formula; case; method; remark; shortest axis of the pseudocubic unit cell [angstrom]; intermediate pseudocubic lattice constant [angstrom]; largest pseudocubic lattice parameter [angstrom]
tetragonal Hf0.5Zr0.5O2 (P42/nmc); clamped to the polar phase's (101) plane at +2% biaxial strain, in its own lowest orientation, one quasi-random Hf16Zr16O64 cell; r2SCAN+rVV10; "not checked against measurements; the tetragonal cell is distorted, and is tetragonal only on average"; 5.060; 5.141; 5.201
V-doped monoclinic HfO2 (P21/c) with 12.5% of cation sites doped and charge-compensating cation vacancies on 3.12% of cation sites; stress-free, one quasi-random Hf27V4O64 cell; DFT (LDA); not checked against measurements; 5.013; 5.082; 5.247
Mg-doped monoclinic ZrO2 (P21/c) with Mg on 6.25% of cation sites and charge-compensating vacancies on 3.12% of O sites; stress-free, one quasi-random Zr30Mg2O62 cell; hybrid DFT (HSE06); not checked against measurements; 5.150; 5.172; 5.311
Gd:ZrO2 in the antipolar Pbca phase, 6.25 cation% Gd, with compensating V_O on 1.56% of O sites; clamped to the polar phase's (001) plane at +3% biaxial strain, in its own lowest orientation, one quasi-random Zr30Gd2O63 cell; DFT (PBEsol); not checked against measurements; 4.920; 5.229; 5.420
tetragonal (P42/nmc) ZrO2 with La on 12.5% of the cation sites and compensating vacancies on 3.12% of the O sites; clamped to the polar phase's (001) plane at 0% biaxial strain, in its own lowest orientation, one quasi-random Zr28La4O62 cell; DFT (r2SCAN); "not checked against measurements; the tetragonal cell is distorted, and is tetragonal only on average"; 5.150; 5.176; 5.296
orthorhombic antipolar Hf0.5Zr0.5O2 (space group No. 61, Pbca) containing cerium on 6.25% of its cation sites; clamped to the polar phase's (001) plane at +2% biaxial strain, in its own lowest orientation, one quasi-random Hf15Zr15Ce2O64 cell; DFT (PBEsol); not checked against measurements; 4.955; 5.162; 5.366
P42/nmc ZrO2 containing 6.25 cation% Y, 3.12 cation% Si and compensating vacancies on 1.56% of O sites; stress-free, one quasi-random Zr29Y2SiO63 cell; DFT (r2SCAN); not checked against measurements; 5.105; 5.123; 5.221
silicon-doped tetragonal-phase HfO2 (P42/nmc), doping level 6.25% of cation sites; clamped to the polar phase's (111) plane at +2% biaxial strain, in its own lowest orientation, one quasi-random Hf30Si2O64 cell; DFT (LDA); "not checked against measurements; the tetragonal cell is distorted, and is tetragonal only on average"; 4.982; 5.071; 5.134
P42/nmc ZrO2 containing 6.25 cation% Al, 6.25 cation% Sc and compensating vacancies on 3.12% of O sites; stress-free, one quasi-random Zr28Al2Sc2O62 cell; DFT (PBEsol); "not checked against measurements; the tetragonal cell is distorted, and is tetragonal only on average"; 5.065; 5.072; 5.139
tetragonal (P42/nmc) ZrO2 with Ga on 12.5% of the cation sites and F on 6.25% of the anion sites; stress-free, one quasi-random Zr28Ga4O60F4 cell; DFT (LDA); not checked against measurements; 5.014; 5.020; 5.165
Gd-doped, O-deficient tetragonal HfO2 (P42/nmc) with Gd on 12.5% of cation sites and compensating vacancies on 3.12% of O sites; clamped to the polar phase's (111) plane at -2% biaxial strain, in its own lowest orientation, one quasi-random Hf28Gd4O62 cell; DFT (r2SCAN); "not checked against measurements; the tetragonal cell is distorted, and is tetragonal only on average"; 5.116; 5.121; 5.123
monoclinic (P21/c) Hf0.5Zr0.5O2 with La on 18.8% of the cation sites and compensating vacancies on 4.69% of the O sites; stress-free, one quasi-random Hf13Zr13La6O61 cell; DFT (PBEsol); not checked against measurements; 5.230; 5.260; 5.375